First-principles data

DFT-r2SCAN run on NbWTe3Se, sheet (remark: doubtful: it includes the strain energy of another functional's geometry) finished: heat of formation = -0.38 eV per atom
DFT-PBE run on B₃Al₂P₅ (Cm), zinc-for-aluminum substitution (Zn_Al) (site 1 of 2), 1 in 6 finished: unit cell dimension a = 5.942 angstrom, cell parameter along the b axis = 3.429 angstrom, lattice parameter c = 14.86 angstrom, avg. dopant–NN distance (4 neighbors) = 2.284 angstrom, change in average atomic volume = -1.135 %
PET-OMat-S (machine-learned potential) run on Fe₂PtNi(010) (C2/m), 8.0 Å film finished: surface energy per unit area = 2.15 J/m^2
DFT-r2SCAN run on HfGe3O8 (Cmmm), N substituting for O (site 1 of 3), 12.5% N finished: M_tot per cell = 1 μ_B
HSE06@PBE run on CsAuO(100) (Cmcm), 11.6 Å film finished: calculated energy gap = 2.24 eV
PBE+D3(BJ) run on Mg₂Zn₃O₅ (Cm) (remark: doubtful: the cell isn't fully relaxed) finished: conduction-band effective mass = 0.23 m_e
DFT-PBEsol run on PdAuSn8 (C222) finished: unit cell dimension a = 6.501 angstrom, cell parameter along the b axis = 11.58 angstrom, lattice parameter c = 6.432 angstrom, crystallographic density Dx = 8.594 g/cc, mean nearest-neighbour (NN) spacing = 2.796 angstrom, smallest interatomic separation = 2.788 angstrom
DFT-PBE run on antimony, slab model of the (0001) surface, about 11 Å thick (remark: doubtful) finished: work function = 4.49 eV